Relaxed structures from a DFT study of Mo at the Σ3 (112)[1-10] symmetric tilt grain boundary in fcc Cu

They can include metastable forms and reference structures, such as a clean host or a free molecule. Learned potentials proposed many of the starting structures, and made any amorphous part.

A bicrystal and its third vector (Cu231Mo, net moment 1.5 μB), relaxed in r2SCAN:
232
Lattice="5.0567 6.1932 -0.0044 -5.0567 6.1932 -0.0044 0 -0.0302 42.5395" pbc="T T T"
Cu -0.006 0.104 0.919
Cu -1.27 4.193 0.87
Cu 1.258 4.194 0.868
Cu -2.534 6.297 0.918
Cu -0.006 6.297 0.919
Cu 2.522 6.298 0.917
Cu -1.27 10.387 0.868
Cu 1.258 10.386 0.866
Cu -0.006 2.367 2.022
Cu -2.534 8.559 2.02
Cu -0.006 8.56 2.022
Cu 2.523 8.56 2.021
Cu -3.798 6.609 2.948
Cu -1.271 6.609 2.953
Cu 1.259 6.609 2.951
Cu 3.786 6.609 2.951
Cu -2.534 4.523 3.244
Cu -0.006 4.522 3.244
Cu 2.523 4.523 3.246
Cu -0.005 10.716 3.244
Cu -1.271 2.551 4.213
Cu 1.259 2.551 4.208
Cu -1.271 8.744 4.208
Cu 1.259 8.745 4.208
Cu -0.007 0.492 5.024
Cu -2.534 6.687 5.027
Cu -0.005 6.686 5.024
Cu 2.523 6.686 5.024
Cu -1.271 4.621 5.563
Cu 1.258 4.62 5.559
Cu -1.27 10.814 5.559
Cu 1.26 10.814 5.559
Cu -0.005 2.58 6.393
Cu -2.534 8.775 6.396
Cu -0.006 8.773 6.393
Cu 2.523 8.774 6.395
Cu -3.799 6.699 7.148
Cu -1.269 6.699 7.152
Cu 1.259 6.699 7.153
Cu 3.786 6.699 7.153
Cu -2.534 4.635 7.809
Cu -0.007 4.636 7.8
Cu 2.523 4.637 7.806
Cu -0.005 10.829 7.8
Cu -1.268 2.578 8.582
Cu 1.257 2.579 8.58
Cu -1.269 8.772 8.58
Cu 1.256 8.772 8.578
Cu -0.006 0.507 9.316
Cu -2.534 6.7 9.312
Cu -0.006 6.701 9.316
Cu 2.523 6.702 9.318
Cu -1.269 4.638 10.017
Cu 1.258 4.638 10.009
Cu 3.787 4.638 10.014
Cu 1.258 10.831 10.013
Cu -0.006 2.576 10.767
Cu -2.534 8.767 10.763
Cu -0.005 8.769 10.767
Cu 2.522 8.769 10.758
Cu -3.798 6.703 11.488
Cu -1.27 6.703 11.492
Cu 1.258 6.702 11.496
Cu 3.786 6.702 11.496
Cu -2.534 4.638 12.208
Cu -0.004 4.637 12.207
Cu 2.522 4.635 12.206
Cu -0.008 10.83 12.207
Cu -1.275 2.573 12.957
Cu 1.258 2.573 12.956
Cu -1.27 8.767 12.956
Cu 1.263 8.767 12.952
Cu -0.007 0.509 13.676
Cu -2.534 6.702 13.672
Cu -0.005 6.702 13.676
Cu 2.522 6.697 13.679
Cu -1.271 4.636 14.392
Cu 1.26 4.635 14.398
Cu 3.785 4.635 14.402
Cu 1.259 10.829 14.387
Cu -0.012 2.575 15.151
Cu -2.534 8.764 15.15
Cu 0 8.768 15.151
Cu 2.522 8.755 15.155
Cu -3.797 6.705 15.848
Cu -1.271 6.705 15.853
Cu 1.254 6.706 15.865
Cu 3.791 6.706 15.865
Cu -2.534 4.62 16.56
Cu -0.014 4.639 16.569
Cu 2.522 4.641 16.581
Cu 0.002 10.832 16.569
Cu -1.274 2.565 17.387
Cu 1.257 2.577 17.361
Cu -1.269 8.77 17.361
Cu 1.262 8.758 17.383
Cu 0.002 0.53 18.033
Cu -2.534 6.678 18.024
Cu -0.014 6.723 18.033
Cu 2.522 6.708 18.037
Cu -1.28 4.603 18.738
Cu 1.236 4.638 18.735
Cu -1.248 10.832 18.735
Cu 1.268 10.796 18.733
Cu -0.042 2.594 19.711
Mo -2.534 8.739 19.719
Cu 0.03 8.787 19.711
Cu 2.522 8.778 19.701
Cu -3.837 6.587 20.167
Cu -1.232 6.587 20.171
Cu 1.266 6.661 20.173
Cu 3.779 6.661 20.173
Cu 1.233 4.328 21.144
Cu -1.245 10.522 21.144
Cu -1.278 4.277 21.156
Cu 1.266 10.47 21.152
Cu 1.251 2.078 22.127
Cu -1.263 8.271 22.127
Cu -1.277 2.06 22.168
Cu -2.534 6.164 22.218
Cu -0.011 6.167 22.233
Cu 2.522 6.158 22.224
Cu 1.265 8.253 22.163
Cu -0.001 12.36 22.233
Cu -2.534 3.891 23.321
Cu -0.013 3.889 23.313
Cu 2.522 3.886 23.301
Cu 0.001 10.082 23.313
Cu -3.797 5.83 24.262
Cu -1.272 5.83 24.262
Cu 1.257 5.827 24.252
Cu 3.788 5.827 24.256
Cu -0.005 1.727 24.523
Cu -2.534 7.915 24.516
Cu -0.007 7.92 24.523
Cu 2.522 7.917 24.534
Cu -1.269 3.687 25.509
Cu 1.262 3.686 25.493
Cu -1.274 9.88 25.493
Cu 1.257 9.88 25.504
Cu -2.534 5.735 26.331
Cu -0.005 5.738 26.325
Cu 2.522 5.746 26.324
Cu -0.007 11.931 26.325
Cu 1.259 1.611 26.844
Cu -1.271 7.804 26.844
Cu 1.256 7.804 26.847
Cu -1.268 1.611 26.852
Cu -2.534 3.644 27.694
Cu -0.003 3.647 27.684
Cu 2.522 3.649 27.687
Cu -0.009 9.84 27.684
Cu 1.26 5.72 28.446
Cu -3.798 5.72 28.453
Cu -1.271 5.72 28.453
Cu 3.785 5.72 28.45
Cu -0.006 1.59 29.09
Cu -2.534 7.785 29.091
Cu -0.006 7.784 29.09
Cu 2.522 7.782 29.093
Cu -1.269 3.646 29.874
Cu 1.258 3.647 29.87
Cu -1.27 9.84 29.87
Cu 1.257 9.84 29.87
Cu -2.534 5.717 30.615
Cu -0.005 5.718 30.606
Cu 2.522 5.715 30.614
Cu -0.007 11.911 30.606
Cu -1.27 1.587 31.306
Cu 1.258 1.587 31.302
Cu -1.27 7.78 31.302
Cu 1.258 7.78 31.302
Cu -2.534 3.648 32.059
Cu -0.006 3.65 32.057
Cu 2.522 3.647 32.061
Cu -0.006 9.843 32.057
Cu -3.8 5.714 32.789
Cu -1.269 5.714 32.789
Cu 1.258 5.714 32.785
Cu 3.787 5.714 32.79
Cu -0.006 1.587 33.494
Cu -2.534 7.778 33.494
Cu -0.006 7.78 33.494
Cu 2.522 7.78 33.494
Cu 1.259 3.649 34.249
Cu -1.271 9.842 34.249
Cu 1.258 9.842 34.248
Cu -1.27 3.649 34.252
Cu -2.534 5.712 34.968
Cu -0.005 5.714 34.966
Cu 2.522 5.714 34.97
Cu -0.007 11.907 34.966
Cu -1.27 1.587 35.683
Cu 1.259 1.587 35.678
Cu -1.271 7.78 35.678
Cu 1.258 7.78 35.678
Cu -2.534 3.65 36.457
Cu -0.006 3.651 36.451
Cu 2.522 3.651 36.458
Cu -0.006 9.844 36.451
Cu -3.798 5.71 37.146
Cu -1.271 5.71 37.146
Cu 1.258 5.71 37.144
Cu 3.786 5.71 37.148
Cu -0.006 1.589 37.851
Cu -2.534 7.782 37.852
Cu -0.006 7.782 37.851
Cu 2.522 7.781 37.852
Cu -1.27 3.65 38.681
Cu 1.258 3.65 38.677
Cu -1.27 9.843 38.677
Cu 1.258 9.843 38.676
Cu -2.534 5.702 39.308
Cu -0.006 5.702 39.303
Cu 2.522 5.702 39.31
Cu -0.005 11.895 39.303
Cu -1.27 1.588 40.015
Cu 1.258 1.588 40.011
Cu -1.27 7.781 40.011
Cu 1.258 7.781 40.011
Cu -2.534 3.612 40.984
Cu -0.006 3.613 40.979
Cu 2.522 3.612 40.985
Cu -0.006 9.806 40.979
Cu -3.798 5.741 41.427
Cu -1.271 5.741 41.427
Cu 1.257 5.74 41.422
Cu 3.788 5.74 41.427
Cu -1.27 1.908 42.402
Cu 1.257 1.908 42.399
Cu -1.269 8.101 42.398
Cu 1.258 8.101 42.398
